Simulation summary

Task: estimate the PBEsol result for BaCu2Ga5 in C2/m, no. 12.
Answer: cell volume per atom 18 A^3/atom

Q: What does r²SCAN give for Co6Ru in R-3, no. 148?
A: The cell volume per atom is 11 A^3/atom.